First-principles data

- Ge₅S₆ in F-43m, H interstitial defect (Hᵢ): r2SCAN, against HSE06's band edges position of the defect's donor level below E_CBM 0.25 eV, acceptor ionization energy 2.33 eV, energy separation between the deepest defect level and the nearest band edge 0.25 eV, ΔE_form(H_i, q = +1) at the VBM -0.49 eV